First-principles data

- 4H diamond (C) (space group P6$_{3}$/mmc, hexagonal): PET-OMAD-S (machine-learned potential) elastic constant C$_{44}$ 437.9 GPa, Voigt-Reuss-Hill Poisson ratio ν$_{VRH}$ 0.089, empirically predicted hardness H$_{V}$ 72.92 GPa, longitudinal sound speed in the polycrystalline material 17.38 km/s, transverse wave speed c$_{T}$ in a polycrystalline solid 11.67 km/s, elastic Debye temperature θ$_{D}$ 2134 K [lab value: C (diamond, Fd-3m): Poisson's ratio 0.07 (CVD), Knoop hardness 7000 kgf/mm², or 68.65 GPa (natural), longitudinal speed of sound 18000 m/s, or 18 km/s, transverse speed of sound 12.8 km/s, Debye temperature 2240 K]
- CaC$_{2}$-I, ε_[110] = -1.5%, uniaxial: PW91 strain energy 1.267 meV/atom, uniaxial stress (tension positive) -1.549 GPa